First-principles data

At the r2SCAN+rVV10 level, Sr2MgBiP in Cmc21 shows a CBM effective mass of 0.36 m0.